We ran r²SCAN+SOC on Ga4AlSr [P6/mmm, No. 191] and found that its formation energy is -0.27 eV/atom.